We ran PBE+U on Co$_{5}$CrO$_{8}$ [#166] and found that its largest spin moment on one atom is 2.900 μB. We ran revTPSS on LiVF$_{3}$ [#148] and found that its largest spin moment on one atom is 2.363 μB.